At the HSE06 level, Brᵢ in Ge (in the lowest-energy configuration along its migration path) (remark: the same calculation in r2SCAN missed its lab check) shows a lowest principal value of the elastic dipole (positive if it expands the crystal) (charge +1, Fermi level at the valence band top) of 6.2 eV, a middle principal value of the elastic dipole (positive if it expands the crystal) (charge +1, Fermi level at the valence band top) of 8.2 eV and a highest principal value of the elastic dipole (positive if it expands the crystal) (charge +1, Fermi level at the valence band top) of 28.4 eV.

At the HSE06 level, Yb-doped monoclinic ZrO₂ (P21/c) with Yb on 12.5% of cation sites and charge-compensating vacancies on 3.12% of O sites (fully relaxed Zr₂₈Yb₄O₆₂ supercell, one special quasi-random structure) (remark: not checked against measurements; 4f levels left out) shows a calculated band gap (counting any defect levels) of 5.0 eV.

According to harmonic transition-state theory on optB88-vdW//rev-vdW-DF2, SiCl₂N(CH₃)₂_ad → SiClN(CH₃)₂_ad + Cl_ad on δ-Ni₂Si (100) (Ni-terminated, axes b < a < c) (remark: the same calculation in rev-vdW-DF2 missed its lab check on barriers) has a log10 of the forward rate constant in s⁻¹ (200 °C) of 9.1, a log10 of the forward rate constant in s⁻¹ (300 °C) of 9.7, a log10 of the forward rate constant in s⁻¹ (400 °C) of 10.2 and a log10 of the backward rate constant in s⁻¹ (300 °C, per site at unit coverages) of 8.9.

At the PBEsol level, Pca2₁ ZrO₂ with 3.12% Ge on the cation sites (zero pressure, single Zr₃₁GeO₆₄ SQS realization, lowest switching path found with all atoms free to move independently, 32 f.u.) (remark: not checked against measurements) shows a switching barrier of 19.9 meV per formula unit.

At the r2SCAN+rVV10 level, the band of the Si-H stretch of SiH3 bonded to C (the higher in wavenumber of 2 such; one mode per cell) at the reacting site after the step SiH4(g) → SiH3* + H* (at two bonded surface atoms (bare Si and bare C)) on SiC(112̄0) (4H polytype, otherwise H-capped) (A_cell = 1.1 nm²) (remark: the product may have lower forms) shows a mean length of the stretching bonds of 1.472 Å and a Cartesian force constant between the bond's two atoms (along the bond) of 17.4 eV/Å².

At the r2SCAN level, a freestanding 0.87-nm-diameter nanowire oriented along the [100] direction of Al (space group Fm3̄m) (15 atoms in one repeat length) shows a share of the bulk's bonds lost in the ideal cut (bonds of up to 3.38 Å) of 32 % and a share of undercoordinated atoms in the ideal cut of 80 %.

At the LC-ωPBE-D3(BJ)/SMD//B3LYP-D4 level, the aqueous cleavage of the Si-O bond of Si(NH2)2(OH)-OSiH3 (a cluster model of silicon oxynitride) by water (3 further explicit waters, in pure water, an alternative to the lowest path found, associative path) (remark: this method missed its lab check) shows a Gibbs energy barrier at 25 °C (largest rise from the reactants or any minimum reached first) of 75.1 kJ/mol.

According to r2SCAN+rVV10, the nonpolar orthorhombic Pbcn polymorph of ZrO₂ in which Sc occupies 12.5% of the metal positions and F occupies 6.25% of the anion positions (fully relaxed Zr₂₈Sc₄O₆₀F₄ supercell, one special quasi-random structure) (remark: not checked against measurements) has an energy relative to the polar Pca21 phase of 109.9 meV per formula unit.

According to r2SCAN, a Zn atom (bonded to 4 O; 3.80 Å from the defect) at an O vacancy (charge +2; the missing O was bonded to 1 In and 3 Zn; nearest metals In at 2.1 Å, Zn at 2.3 Å, Zn at 2.5 Å, Zn at 2.8 Å and Ga at 3.4 Å) in amorphous In-Ga-Zn-O (In:Ga:Zn = 1:1:2) (remark: such values missed their lab check; a learned potential made the glass) has a quadrupole coupling C_Q of ⁶⁷Zn of 20.6 MHz and a field-gradient asymmetry η of 0.56.

At the r2SCAN+rVV10 level, the reaction Hf(OtBu)4 → Hf(OtBu)3* + OtBu* (Hf(OtBu)4 = tetrakis(tert-butoxo)hafnium) at a full inhibitor layer of acetylacetone (enol) (bound by Hacac → C5H7O2* + ½ H2; 2.5 per nm²) on clean (0001) facet of Ru (slab cell with a surface area of 1.57 nm²) (remark: an unconfirmed saddle; the inhibitors move aside, over an unknown barrier) shows a Bader charge of the reacting Ru atom at the transition state of 0.08 e, a Bader charge of the reacting Hf atom at the transition state of 2.62 e and a Bader charge of the reacting O atom at the transition state of -1.17 e.

At the HISS + transition-state theory with r2SCAN prefactors level, interstitial H in a non-crystalline In-Ga-Zn mixed oxide (In:Ga:Zn = 1:4:1 by moles of metal) (simulation cell of 174 atoms, sample ID 4) (remark: a learned potential made the glass; the activation energy is too high, to judge by measurements) shows a log10 of the defect's diffusivity in cm²/s (at 100 °C, Fermi level at the conduction band minimum, with trapping at charge -1) of -24.4, a log10 of the defect's diffusivity in cm²/s (at 200 °C, Fermi level at the conduction band minimum, with trapping at charge -1) of -19.8, a log10 of the defect's diffusivity in cm²/s (at 300 °C, Fermi level at the conduction band minimum, with trapping at charge -1) of -16.8 and a log10 of the defect's diffusivity in cm²/s (at 400 °C, Fermi level at the conduction band minimum, with trapping at charge -1) of -14.6.

At the one-shot HSE06 on r2SCAN+rVV10 orbitals and geometries level, a substrate-free ZrO₂ film 6 cation layers thick, cut parallel to the (010) plane of the monoclinic P21/c crystal (after replacement of 1 O with 1 NH per 27 Å² on each of the two surfaces) (remark: not checked against measurements; sensitive to the arrangement of H; the k-mesh can miss a band edge) shows an ionisation energy (mean of both faces) of 6.95 eV, an electron affinity (mean of both faces) of 2.57 eV and a calculated band gap (counting any surface states) of 4.4 eV.

According to r2SCAN+rVV10, the ligand transfer F* + Zn(CH3)2 → CH3* + ZnF(CH3), which hands CH3 to a top Al atom (originally bonded to 6 F) on α-AlF3(01-12) at its sixfold site (1.92 nm² cell) (remark: the saddle may be that of another motion) has a zero-point correction to the activation barrier (from the adsorbed state) of -0.05 eV and a zero-point correction to the transition-state energy (relative to the separated reactants) of 0.02 eV.

According to rev-vdW-DF2, delta-Ni₂Al₃ (space group P3̄m1) has a volume of 14 Å³/atom.

According to ωB97M-V//ωB97X-D3(BJ), the gas-phase dissociative ionization e⁻ + Ru(EtCp)Me(CO) → Ru(EtCp)Me + CO⁺ + 2 e⁻ (remark: not checked against measurements) has a thermochemical threshold energy at 0 K of 15.99 eV.

At the PBEsol level, RP Ba₃Ti₂O₇ ((001) epilayer, in-plane strain -2%, space group I4/mmm, Ruddlesden-Popper prototype axes a ≤ b, monodomain, strain clamped, T = 0 K) (remark: the same calculation in r2SCAN+rVV10 missed its lab check) shows a lowest principal static permittivity of 35.9, a middle principal static permittivity of 191 and a highest principal static permittivity of 202.

According to RPBE ΔSCF on r2SCAN+rVV10 geometries, a surface Ti atom (bonded to 7 Si, and to C of the adsorbate; 0.1 Å above the adsorbate-free surface's top heavy atom) beside intact adsorbed AlMe3 on clean C54-TiSi₂(001) (θ = 0.64 nm⁻²) (remark: its lab check passed, but had no case like this; the thin slab distorts; the surface is metastable, as it has a lower form; a bond of the surface opens) has a core-level Ti 2p3/2 binding-energy shift (relative to the substrate's own line) of 0.67 eV.

At the r2SCAN level, an O atom (bonded to 2 In, 1 Ga and 1 Zn; to 2 In and 1 Ga without the defect; 3.43 Å from the defect) at an O vacancy holding two H (charge +2; as one H on metal and a hydroxyl; the missing O was bonded to 2 Ga and 1 Zn; nearest metals Ga at 1.7 Å, Ga at 1.9 Å, In at 4.0 Å, Ga at 4.0 Å and Zn at 4.2 Å) in low-density a-InGaZnO₄ (ρ = 5.24 g/cm³) (remark: such values missed their lab check; a learned potential made the glass) shows a quadrupole coupling C_Q of ¹⁷O of -2.59 MHz and a field-gradient asymmetry η of 0.49.

At the RPBE level, an individual Ru adatom on Co(0001) in the presence of 0.25 ML of coadsorbed S (remark: the added element's arrangement is assumed) shows a distance to the nearest Co atom (at its lowest site) of 2.34 Å, a height above the clean surface's outermost atom (at its lowest site) of 0.24 Å, a Bader charge (at its lowest site) of 0.26 e and a magnitude of its Hirshfeld spin moment (at its lowest site) of 1.58 μB.

According to r2SCAN + transition-state theory with a kT/h prefactor, V_O defect in the interface region of a-Al₂O₃ on a-InGa₃Zn₂O₈ (1.1 Å into the amorphous InGa3Zn2O8 from interface 1, total charge 0, reaction: the O vacancy + H2 → 2 H on its cations) (remark: one path at one site in one model; not checked against measurements) has a log10 of the zero-point-corrected forward rate per second (at 125 °C) of 7.2, a log10 of the zero-point-corrected forward rate per second (at 400 °C) of 9.8, a log10 of the zero-point-corrected reverse rate per second (at 125 °C) of -3.7 and a log10 of the zero-point-corrected reverse rate per second (at 400 °C) of 3.3.

At the r2SCAN level, a free-standing 0.71 nm thick (0001) film of WC (space group P-6m2) (5 atomic layers, both faces W-terminated) (remark: not checked against measurements) shows an excess energy over the bulk crystal (0 K, surplus atoms referred to W metal) of 0.661 eV/atom and an excess energy per nominal surface area (0 K, surplus atoms referred to W metal) of 3.59 J/m².

At the PBE0-D3(BJ) on r2SCAN+rVV10 geometries level, one triplet O2 molecule in amorphous SiO2 (at one cell's bottleneck, in a ring of 9 Si and 9 O atoms, centred 2.66 Å from the nearest atom of the undisturbed glass, closest contact O to O 2.73 Å) (remark: not checked against measurements; a learned potential made the glass; the search can miss sites where the gas takes an electron or reacts) shows a barrier to permeation (highest point of the easiest path through the glass, relative to the free gas) of 0.01 eV and a barrier to diffusion (highest point of the easiest path through the glass, relative to the lowest site) of 0.19 eV.

At the r2SCAN level, Al₀.₇₅Sc₀.₂₅N:B (8.33 cat%), layered hexagonal structure with the layers fixed flat (epitaxial constraint: wurtzite-phase (0001), biaxial strain +1%, single quasirandom configuration, Al₃₂Sc₁₂B₄N₄₈) (remark: not checked against measurements) shows a lattice constant a of 3.242 Å and a lattice constant c of 4.520 Å.

At the RPBE//rev-vdW-DF2 level, dissociation of adsorbed C₂H₆ into 2 adsorbed CH₃ on the Co/Si-terminated CoSi₂(110) surface shows an energy of the transition state relative to the gas-phase reactant of 2.89 eV.

At the rev-vdW-DF2//r2SCAN+rVV10 level, the reaction [C6H6N]* + MoCl5 → Cl* + [C6H6N]MoCl4 at a full inhibitor layer of aniline (bound by aniline + OH* → C6H6N* + H2O; 4.5 per nm²), less one molecule per cell, on a-Al₂O₃ (7.2 OH/nm²) (slab cell with a surface area of 1.11 nm²) (remark: not checked against measurements; one patch of a glass that a learned potential made; the slab has a lower form) shows a reaction energy (from the separated reactants to the separated products) of -0.58 eV.

At the rev-vdW-DF2 level, the reaction CO2* → CO* + O* on Si-terminated PtSi(011) (axes b < a < c) (remark: this method missed its lab check) shows an activation barrier from the adsorbed reactant of 0.35 eV and an energy of the transition state relative to the gas-phase reactant of -0.14 eV.

According to LAK on r2SCAN geometries, an In atom (bonded to 5 O at 2.07 to 2.16 Å) in amorphous In-Ga-Zn-O (In:Ga:Zn = 3:1:2) (non-defective cell, melt-quench realization 3) (remark: such values missed their lab check, which had only other elements; a learned potential made the glass) has a quadrupole coupling C_Q of ¹¹⁵In of 164 MHz.

At the HSE06 on r2SCAN+rVV10 geometries level, vacancy-compensated Sc-doped Hf₀.₅Zr₀.₅O₂ in the antipolar Pbca structure, 12.5% Sc on cation sites, 3.12% V_O on O sites (fully relaxed Hf₁₄Zr₁₄Sc₄O₆₂ supercell, one special quasi-random structure) (remark: not checked against measurements) shows a calculated band gap (counting any defect levels) of 5.3 eV.

According to r2SCAN+rVV10//rev-vdW-DF2, NH3 adsorbed on Al/Ni-terminated NiAl(110) (remark: the same calculation in rev-vdW-DF2 missed its lab check) has an adsorption energy (negative if bound) of -0.98 eV.

According to harmonic transition-state theory on optB88-vdW//rev-vdW-DF2, the reaction Rh(EtCp)(CO)2* → Rh(cyclo[C(CHCH3)CHCHCHCH])(CO)2* + H* on Rh(111) (remark: the same calculation in rev-vdW-DF2 missed its lab check on barriers; a ligand is bound by another atom than usual; it probably has a faster way to split) has a log10 of the backward rate constant in s⁻¹ (300 °C, per site at unit coverages) of 3.8.

At the r2SCAN-D4//ωB97X-D3(BJ) level, gaseous Mo(OMe) (name: methoxomolybdenum) (remark: not checked against measurements) shows an adiabatic ionization energy of 7.18 eV, a vertical electron affinity of 0.42 eV, an adiabatic electron affinity of 0.48 eV and an anion vertical detachment energy of 0.49 eV.

At the rev-vdW-DF2 level, the band of the antisymmetric N-H stretch of weakly hydrogen-bonded NH2 bonded to Al (2 modes per cell) at the reacting site before the step N-H* + SiMe3(NMe2) → N-SiMe3* + HNMe2 on NH₂/H-terminated AlN(101̄0) (one NH₂ on each surface Al, one H on each surface N) (A_cell = 0.9 nm²) shows a mean length of the stretching bonds of 1.023 Å.